We ran PBE on hcp Rh (space group P6_3/mmc, No. 194) (-0.5% strain applied along the [0001] axis) (remark: doubtful) and found that its Fermi velocity averaged over the Fermi surface is 3.648 10⁵ m/s.

When orthorhombic GeZrO3 (space group Amm2, No. 38) is calculated with MACE-MPA-0 (machine-learned potential), the mean atomic volume is 14.8 Å³/atom.

We ran PBEsol on Mo3Si (space group Pm-3n) (on the lattice of Cr3Si) and found that its average nearest-neighbor distance is 2.298 Å and its average distance from the Mo site to its 14 nearest neighbors is 2.594 Å.

When monoclinic ordered Cd0.75Zn0.25Se (space group Pc, No. 7) is calculated with Stillinger-Weber (force field), the bulk elastic modulus is 57 GPa.

When half-Heusler LiAuSb is calculated with PET-OMAD-S (machine-learned potential), the mean atomic volume is 21.1 Å³/atom.

We ran PBE on kieserite-type H2CoSeO5 (biaxially strained by -2% in the (001) plane) and found that its total magnetic moment per atom is 0.33 μB/atom.

When Li2YInO4 (space group I-4m2) is calculated with GW (G₀W₀@PBE), the theoretical Eg is 4.21 eV.

We ran PBE0@PBE on hexagonal BaAlGaO3Br2 (space group P-62c, No. 190) and found that its theoretical lowest direct bandgap is 4.851 eV.

We ran PBE+D3(BJ) on rhombohedral Hg5Sn (space group R32, No. 155) (remark: doubtful: it includes the strain energy of another functional's geometry) and found that its E_f is 0.03 eV/atom.

When tetragonal CuSnO2 (space group P4mm, No. 99) is calculated with vdW-DF-cx (remark: doubtful: it relaxed to a cell whose proportions differ from the given one's by over 8%), the mean atomic volume is 14.2 Å³/atom.

When Cs2AgSbCl6 double perovskite (+2% biaxial strain parallel to (110), zero out-of-plane strain) is calculated with PBEsol, the average nearest-neighbor distance is 2.876 Å, the shortest Cs–neighbor distance in the first coordination shell is 3.736 Å and the d_max from Cs to its first coordination shell is 3.811 Å.

We ran MACE-MPA-0 (machine-learned potential) on monoclinic RuPt2NiSi4 (space group Pm, No. 6) and found that its minimum optical phonon frequency ω_min at the Γ point (imaginary modes negative) is 79.67 cm^-1.

We ran PBE+SOC on monoclinic MgCdZn2Te4 (space group Pm, No. 6) and found that its mean atomic volume is 33.0 Å³/atom.

We ran PBEsol on trigonal Hf4Nb (space group P-3m1, No. 164) (0.5 GPa) and found that its DOS near EF (about ±0.2 eV) is 0.904 states/eV per atom.

We ran r²SCAN on tetragonal Ba2IrO4 (space group I4/mmm, No. 139) and found that its DOS near EF (about ±0.2 eV) is 0.512 states/eV per atom.

We ran GW (G₀W₀@PBE) on orthorhombic PbGeSSe (space group Pmc2_1, No. 26) (-1.5% biaxial strain parallel to (010), zero out-of-plane strain) and found that its theoretical lowest direct bandgap is 1.105 eV.

We ran PET-OMat-S (machine-learned potential) on an isolated sheet of AlCl3 (in-plane strain: +3%, biaxial) and found that its strain energy is 11.07 meV per atom and its avg. in-plane σ2D (tension > 0) is 1.428 N/m.

We ran PBE0@PBE on rhombohedral Cd6Se5Te (space group R3, No. 146) (+1% strain applied along the [0001] axis) and found that its theoretical lowest direct bandgap is 2.073 eV.

When tetragonal ordered Sn0.5Ge0.25Si0.25 (space group P-4m2, No. 115) is calculated with PBE+D3 (remark: doubtful), the elastic modulus C44 is 36.63 GPa, the νH is 0.264, the HV (empirical estimate) is 4.386 GPa, the longitudinal sound velocity vl (polycrystalline) is 4.306 km s⁻¹, the transverse elastic wave velocity in the polycrystal is 2.438 km s⁻¹ and the Debye temperature derived from elastic moduli is 263.6 K.

We ran PBE on NaCl-type GdN (biaxially strained by -0.5% in the (110) plane) (remark: without LO-TO splitting) and found that its highest-frequency Γ mode without LO–TO splitting is 148 cm^-1.

We ran r²SCAN on trigonal ordered Mg0.5Zn0.5O (space group P3m1, No. 156) and found that its bulk elastic modulus is 137 GPa.

We ran r2SCAN+D3(BJ) on MoO3 (space group Ama2) and found that its D_calc is 3.940 g/cm3. In experiments on MoO3 (molybdite, orthorhombic, Pnma), the density is 4.692 g/cm³ (294 K).

When MnWSb2 (space group P-3m1) is calculated with PBEsol (remark: doubtful: it relaxed to a cell whose proportions differ from the given one's by over 8%), the Fermi-level density of states is 0.832 states/eV per atom, the Fermi velocity averaged over the Fermi surface is 2.897 10⁵ m/s and the maximum spin magnetic moment on a single atom is 0.000 μB.

We ran HSE06 on rock-salt MgSe (space group Fm-3m) and found that its theoretical lowest direct bandgap is 3.393 eV. As measured, MgSe (zinc blende, F-43m) has a band gap of 4.05 eV (300 K).

We ran PBE on tetragonal RbLiMgF4 (space group P4/mmm, No. 123) (8 GPa) and found that its CBM effective mass is 0.58 m_0.

We ran PBEsol on CuAlSb4O12 (space group P2/m) (remark: doubtful) and found that its DOS near EF (about ±0.4 eV) is 0.117 states/eV per atom and its spin polarization around the Fermi energy is -33.12 %.

We ran PBE on Ga7P6As (space group R3m) (+6.75% shear strain between [0001] and [1-100]) and found that its harmonic average of the effective mass of holes over crystal directions is 0.197 m_0, its strain energy is 13.92 meV per atom and its shearing stress is 3.150 GPa.

When orthorhombic EuHgSnS4 (space group Pnn2, No. 34) is calculated with PBE+U, the total magnetic moment per atom is 1.00 μB/atom.

When orthorhombic Co2NiAg (space group Pmm2, No. 25) is calculated with EAM (force field), the mean atomic volume is 12.8 Å³/atom.

When monoclinic ordered ZrSe1.25S0.75 (space group Cm, No. 8) (cell parameters taken from Mo4Se5S3) is calculated with r2SCAN+D3(BJ), the theoretical Eg is 0.00 eV.

When hexagonal InS (space group P6_3/mmc, No. 194) (starting from the wurtzite structure) is calculated with HSE06, the theoretical Eg is 0.00 eV. Experiment gives InS (β, orthorhombic, Pnnm) a band gap of 2.07 eV (indirect).

When Pb3SiGe4 (space group P3m1) (+1.5% uniaxial strain along [1-100]) is calculated with PBE+rVV10L, the DOS near EF (about ±0.2 eV) is 0.152 states/eV per atom.